DFT results

Formula  Case  Theory  Remark  log10 of the site-normalized backward rate constant in s⁻¹ at unit coverages, 300 °C
H₂O₂* dissociation to 2 OH* on Rh(111) pre-covered with 6.0 Cl atoms/nm²  A = 1.01 nm²  harmonic transition-state theory on RPBE//rev-vdW-DF2  the saddle has no imaginary mode on a rigid slab; the saddle is mainly another motion than the bond's breaking  -5.9